DFT results

compound, symmetry, functional, remark, result
Mg2Ti3CuBi3, P63/mcm, r2SCAN+rVV10, -, maximum local magnetic moment 0.78 μB; spontaneous magnetization 0.00 T; absolute value of the spin polarization at E_F 0.0 %; E(lowest non-FM order) − E(FM) -36 meV per magnetic atom
Y₂Zr₂TcH₆, I4/mmm, r2SCAN, -, magnetic moment per atom 0.00 μB per atom
Na₂ZnPCl, P6₃/mmc, r2SCAN, -, volume per atom 20.9 Å³ per atom
MgIn2Se4, R-3m, r2SCAN, without LO-TO splitting, top zone-centre optical mode 270 1/cm